1. gas-phase dissociative electron attachment e⁻ + Se(vinyl)2 → Se(vinyl) + C2H3⁻: CCSD(T)//ωB97X-D3(BJ) (remark: not checked against measurements) thermochemical threshold energy at 0 K 2.36 eV